formula	symmetry	case	method	remark	result
wurtzite zinc monoxide	P63mc, no. 186	missing Zn atom, net spin 1 μB at charge -1 and 0 μB at charge -2	r2SCAN meta-GGA	such values missed their lab check	relaxation energy in charge state -1, from the equilibrium geometry of charge state -2 0.25 eV; Huang-Rhys parameter for charge state -1, from the relaxed geometry of charge state -2 4.7; effective phonon energy at charge -1, -1/-2 configuration coordinate 25 meV; relaxation energy in charge state -2, from the equilibrium geometry of charge state -1 0.27 eV; Huang-Rhys parameter for charge state -2, from the relaxed geometry of charge state -1 5.0; effective phonon energy at charge -2, -1/-2 configuration coordinate 29 meV
monoclinic hafnium(IV) oxide	-	Au-for-Hf substitution, net spin 1 μB at charge -4 and 0 μB at charge -5	DD-r²SCAN	it has rearranged away from the named sites; one charge is never the lowest (negative U); an unsure charge correction; such values missed their lab check	relaxation energy in charge state -4, from the equilibrium geometry of charge state -5 1.21 eV; Huang-Rhys parameter for charge state -4, from the relaxed geometry of charge state -5 54; effective phonon energy at charge -4, -4/-5 configuration coordinate 18 meV; relaxation energy in charge state -5, from the equilibrium geometry of charge state -4 1.48 eV; Huang-Rhys parameter for charge state -5, from the relaxed geometry of charge state -4 59; effective phonon energy at charge -5, -4/-5 configuration coordinate 21 meV
beta-gallium sesquioxide	-	native Ga interstitial, net spin 1 μB at charge +2 and 0 μB at charge +1	r2SCAN meta-GGA	one charge is never the lowest (negative U); from an extrapolated curve; such values missed their lab check	relaxation energy in charge state +1, from the equilibrium geometry of charge state +2 0.70 eV; Huang-Rhys parameter for charge state +1, from the relaxed geometry of charge state +2 17
alpha-quartz SiO2	P3221	interstitial Ag, net spin 0 μB at charge +1 and 1 μB at charge 0	r2SCAN meta-GGA	one charge is never the lowest (negative U); such values missed their lab check	relaxation energy in charge state +1, from the equilibrium geometry of charge state 0 2.27 eV
4H-carborundum	P63mc, no. 186	Os-for-Si substitution, on the quasi-cubic site of Si, net spin 2 μB at charge +2 and 1 μB at charge +1	DD-r²SCAN	such values missed their lab check	relaxation energy in charge state +2, from the equilibrium geometry of charge state +1 0.26 eV; Huang-Rhys parameter for charge state +2, from the relaxed geometry of charge state +1 3.1; effective phonon energy at charge +2, +2/+1 configuration coordinate 70 meV; relaxation energy in charge state +1, from the equilibrium geometry of charge state +2 0.26 eV; Huang-Rhys parameter for charge state +1, from the relaxed geometry of charge state +2 3.1; effective phonon energy at charge +1, +2/+1 configuration coordinate 71 meV
diamond-cubic germanium	Fd-3m, no. 227	Bi-vacancy complex (v_Ge–Bi_Ge), net spin 2 μB at charge -1 and 1 μB at charge -2	HISS	the spin is unsure; such values missed their lab check	relaxation energy in charge state -1, from the equilibrium geometry of charge state -2 0.11 eV; Huang-Rhys parameter for charge state -1, from the relaxed geometry of charge state -2 8.5; effective phonon energy at charge -1, -1/-2 configuration coordinate 13 meV; relaxation energy in charge state -2, from the equilibrium geometry of charge state -1 0.12 eV; Huang-Rhys parameter for charge state -2, from the relaxed geometry of charge state -1 8.6; effective phonon energy at charge -2, -1/-2 configuration coordinate 14 meV
diamond cubic elemental silicon	Fd-3m, no. 227	Ca at an interstitial site, net spin 0 μB at charge +2 and 1 μB at charge +1	HISS	such values missed their lab check	relaxation energy in charge state +2, from the equilibrium geometry of charge state +1 0.02 eV; Huang-Rhys parameter for charge state +2, from the relaxed geometry of charge state +1 0.73; effective phonon energy at charge +2, +2/+1 configuration coordinate 33 meV; relaxation energy in charge state +1, from the equilibrium geometry of charge state +2 0.02 eV; Huang-Rhys parameter for charge state +1, from the relaxed geometry of charge state +2 0.67; effective phonon energy at charge +1, +2/+1 configuration coordinate 30 meV
wurtzite GaN	P63mc	Ta on Ga's site, net spin 0 μB at charge +2 and 1 μB at charge +1	r2SCAN meta-GGA	one charge would lose its carrier to a band; such values missed their lab check	relaxation energy in charge state +2, from the equilibrium geometry of charge state +1 0.61 eV; Huang-Rhys parameter for charge state +2, from the relaxed geometry of charge state +1 14; effective phonon energy at charge +2, +2/+1 configuration coordinate 39 meV; effective phonon energy at charge +1, +2/+1 configuration coordinate 34 meV; 0 K emission peak width (FWHM) for capture of a VBM hole by the +1 charge state 0.42 eV